Computed values

HSE run on Ga5MoSc2 (I4mm), neutral vacancy on the Sc sublattice, 32-atom supercell finished: density of electronic states g(E) within roughly 0.4 eV on either side of the Fermi level = 0.270 states/eV per atom
HSE run on MgSc2Au (P4/mmm), Ag substituting for Mg, 25% Ag finished: density of electronic states g(E) within roughly 0.4 eV on either side of the Fermi level = 0.397 states/eV per atom